Calculated properties

At the r2SCAN+D3(BJ) level, MoO$_2$ (space group #160) shows a shear modulus (VRH average) of 62.36 GPa, a Young's modulus E in the Hill approximation of 157.5 GPa, an elastic stiffness c11 of 512.2 GPa, an elastic stiffness c12 of 187.7 GPa and an elastic stiffness c13 of 12.45 GPa.
At the MACE-MPA-0 (machine-learned potential) level, Pd$_6$RhCr (space group #123) shows a shear modulus (VRH average) of 65.73 GPa, a Young's modulus E in the Hill approximation of 172.7 GPa, an elastic stiffness c11 of 268.6 GPa, an elastic stiffness c12 of 70.66 GPa, an elastic stiffness c13 of 127.1 GPa and an elastic stiffness c33 of 204.6 GPa.
According to SevenNet-0 (machine-learned potential), GaAgY (space group #12) has a shear modulus (VRH average) of 14.78 GPa, a Young's modulus E in the Hill approximation of 41.46 GPa, a Hill-averaged Poisson ratio of 0.403, a polycrystalline P-wave velocity of 3.642 km s⁻¹, a polycrystalline transverse sound velocity of 1.468 km s⁻¹ and a Debye temperature (elastic) of 178.0 K.
At the rVV10 level, C$_6$H$_8$B$_2$Se$_4$ (space group #2) shows a shear modulus (VRH average) of 5.28 GPa, a Young's modulus E in the Hill approximation of 13.85 GPa and a Hill-averaged Poisson ratio of 0.311.
According to PET-MAD-S 1.6+D3(BJ) (machine-learned potential), C$_{10}$F$_4$N$_4$S$_4$ (space group #14) has a shear modulus (VRH average) of 4.36 GPa, a Young's modulus E in the Hill approximation of 11.26 GPa and a Hill-averaged Poisson ratio of 0.291.
According to PET-OMat-S (machine-learned potential), In$_3$Y$_3$Si (space group #44) has a shear modulus (VRH average) of 24.61 GPa, a Young's modulus E in the Hill approximation of 64.61 GPa, a Hill-averaged Poisson ratio of 0.312, a polycrystalline P-wave velocity of 3.929 km s⁻¹, a polycrystalline transverse sound velocity of 2.052 km s⁻¹ and a Debye temperature (elastic) of 230.9 K.
At the PET-OMAD-S (machine-learned potential) level, B$_5$PN$_2$Sb$_2$ (space group #119) shows a shear modulus (VRH average) of 48.15 GPa, a Young's modulus E in the Hill approximation of 132.3 GPa, an elastic stiffness c11 of 302.4 GPa, an elastic stiffness c12 of 112.9 GPa, an elastic stiffness c13 of 100.5 GPa and an elastic stiffness c33 of 341.1 GPa.
At the PET-OMat-S (machine-learned potential) level, B2 RuV (P4/mmm before relaxation) shows a shear modulus (VRH average) of 68.56 GPa, a Young's modulus E in the Hill approximation of 186.8 GPa, an elastic stiffness c11 of 285.0 GPa, an elastic stiffness c12 of 197.5 GPa, an elastic stiffness c44 of 92.66 GPa and an E − E(CsCl-type) of 0.00 meV per atom.
At the DFT (PBEsol) level, CsKNaAs (space group P-3m1) (on the lattice of CsKNaP) shows a shear modulus (VRH average) of 9.75 GPa, a Young's modulus E in the Hill approximation of 24.21 GPa, an elastic stiffness c11 of 39.04 GPa, an elastic stiffness c12 of 13.53 GPa and an elastic stiffness c13 of 10.72 GPa.
According to MACE-MPA-0 (machine-learned potential), Ag$_3$NO$_3$Se (space group #161) has a shear modulus (VRH average) of 8.85 GPa, a Young's modulus E in the Hill approximation of 24.62 GPa, an elastic stiffness c11 of 58.16 GPa, an elastic stiffness c12 of 34.12 GPa, an elastic stiffness c13 of 30.04 GPa and an elastic stiffness c33 of 42.09 GPa.
According to PET-MAD-S 1.6 (machine-learned potential), Ca2CdAuZn4 (space group Pm) has a shear modulus (VRH average) of 24.26 GPa, a Young's modulus E in the Hill approximation of 63.94 GPa, a Hill-averaged Poisson ratio of 0.318, a polycrystalline P-wave velocity of 3.670 km s⁻¹, a polycrystalline transverse sound velocity of 1.895 km s⁻¹ and a Debye temperature (elastic) of 232.7 K.
According to MACE-MPA-0 (machine-learned potential), V4C3O (space group R-3m) has a shear modulus (VRH average) of 125.1 GPa, a Young's modulus E in the Hill approximation of 322.6 GPa, an elastic stiffness c11 of 420.0 GPa, an elastic stiffness c12 of 156.1 GPa, an elastic stiffness c13 of 168.7 GPa and an elastic stiffness c33 of 473.1 GPa.